Cs₃KBi₂O₅ (Cm, #8)
functional: HSE06 hybrid DFT
calculated smallest direct gap: 3.84 eV
calculated energy gap including spin-orbit interaction: 3.69 eV
calculated Eg^dir (with SOC): 3.73 eV

Li₂HgAlF₈ (Cmmm, #65)
functional: HSE06 hybrid DFT
calculated smallest direct gap: 1.91 eV
calculated energy gap including spin-orbit interaction: 1.85 eV

SmBiO3 (C2/m)
functional: HSE06 hybrid DFT
remark: 4f levels left out
calculated smallest direct gap: 3.60 eV

SrTi₂O₅ (Cmcm, #63)
functional: HSE06 hybrid DFT
calculated smallest direct gap: 3.93 eV
calculated energy gap including spin-orbit interaction: 3.92 eV

Sr₂B₂O₅ (P-1, #2)
functional: HSE06 hybrid DFT
calculated smallest direct gap: 5.94 eV
calculated energy gap including spin-orbit interaction: 5.77 eV

C₁₇H₁₄BFN₂O₂ (P2₁, #4)
functional: HSE06 hybrid DFT
calculated smallest direct gap: 2.72 eV
calculated energy gap including spin-orbit interaction: 2.62 eV

CaHfO₃ (I4/mcm, #140)
functional: HSE06 hybrid DFT
calculated smallest direct gap: 5.82 eV
calculated energy gap including spin-orbit interaction: 5.69 eV
calculated Eg^dir (with SOC): 5.69 eV

Nd₃S₂Cl₅ (P2₁/c, #14)
functional: HSE06 hybrid DFT
remark: 4f levels left out
calculated smallest direct gap: 4.19 eV

KNaCeSe₃ (P2₁/m, #11)
functional: HSE06 hybrid DFT
calculated smallest direct gap: 1.86 eV
calculated energy gap including spin-orbit interaction: 1.58 eV
calculated Eg^dir (with SOC): 1.67 eV

InMoO₄ (Cmmm, #65)
functional: HSE06 hybrid DFT
calculated smallest direct gap: 2.10 eV

AuCrS₂ (R-3m, #166)
functional: HSE06 hybrid DFT
calculated smallest direct gap: 2.64 eV
calculated energy gap including spin-orbit interaction: 1.73 eV

KNaAl₂H₈ (R-3m, #166)
functional: HSE06 hybrid DFT
calculated smallest direct gap: 6.36 eV
calculated energy gap including spin-orbit interaction: 5.93 eV

KBaMoF₆ (P-31c, #163)
functional: r²SCAN+U
calculated smallest direct gap: 4.30 eV

Na₂CoO₃ (C2/m, #12)
functional: HSE06 hybrid DFT
calculated smallest direct gap: 2.86 eV

HgRuCl6 (C2/m)
functional: HSE06 hybrid DFT
calculated smallest direct gap: 2.15 eV

Cs₃LaNd₂Se₆ (C2/m, #12)
functional: r²SCAN+rVV10
remark: 4f levels left out
calculated smallest direct gap: 2.48 eV